| compound | space group | system | method | remark | energy of formation [eV] |
|---|---|---|---|---|---|
| MoW7N8 | No. 3 | neutral N-site vacancy (site 3 of 3), pure-element reservoirs, 32-atom supercell | hybrid DFT (HSE06) | doubtful: it includes the strain energy of another functional's geometry | -0.61 |